β-molybdenum digermanide (I4/mmm), Hf_{Mo} center, substitution level 1/16 by r²SCAN+SOC -> density of states within about 0.4 eV of the Fermi level 0.262 states/eV per atom
InAl7PAs7 (Cm), neutral P-on-As antisite (site 4 of 5), 32-atom cell, from the pure elements by TM (remark: doubtful: it includes the strain energy of another functional's geometry) -> formation energy -0.15 eV
orthorhombic K2PdS2 (Cmc21) by GGA-PBEsol -> formation energy -0.94 eV per atom
(11-20)-oriented rhombohedral Sr2PdZn surface (R3m), film thickness 6.6 Å by LDA (remark: doubtful: it includes the strain energy of another functional's geometry) -> surface energy 0.88 J/m²
Pt6Cu5As (Immm) by SevenNet-0 (machine-learned potential) -> formation energy -0.21 eV per atom
(101)-oriented tetragonal Zr4NiBi2 surface (I4/mcm), film thickness 4.6 Å by GGA-PBEsol -> density of states within about 0.2 eV of the Fermi level 1.207 states/eV per atom
monoclinic Y4AlCl5 (C2/m) by GGA-PBEsol (remark: without LO-TO splitting) -> highest zone-center phonon frequency 384 cm⁻¹
orthorhombic W3Ta3Al2 (Pmm2) by MS1 -> volume 16.1 Å³ per atom
VW5N6 (P-6m2), C substituting for N (site 1 of 3), 1 in 24 by r²SCAN+D3(BJ)-ATM -> substitution energy -0.47 eV
tetragonal Ti4MoAl3 (P4/mmm), Hg_{Al} center (site 2 of 3), substitution level 1/12 by BEEF-vdW -> density of states within about 0.4 eV of the Fermi level 0.841 states/eV per atom
InAlSe3, 2D sheet by GGA-PBEsol -> calculated widest gap near the Fermi level 1.022 eV, calculated gap between filled and empty levels 1.022 eV
cubic CaGd2O4 (Fd-3m), neutral Va_{O} center, calculated in a cell of 28 atoms by GGA-PBEsol -> mean outward shift of the defect site's first shell of neighbours 0.075 Å, largest shift of a host atom 0.124 Å
CsMnBiCl6 (P312) by r²SCAN+rVV10 (remark: doubtful: it includes the strain energy of another functional's geometry) -> formation energy -1.64 eV per atom
monoclinic ordered In0.875Ga0.125Se (Cm), 2D sheet, 1-layer slab by HSE06+D3(BJ) (remark: doubtful) -> ionization potential 6.41 eV
tetragonal MgNiP (P4/nmm) by SCAN+rVV10 -> density of states within about 0.2 eV of the Fermi level 0.498 states/eV per atom
tetragonal InGa5Al2N8 (P-4m2), C_{N} center (next to 1 Al and 3 Ga), substitution level 1/16 by r²SCAN -> lattice constant a 6.427 Å, lattice constant c 4.530 Å, mean distance from the doped site to its 4 nearest neighbours 1.971 Å, change in volume per atom 0.836 %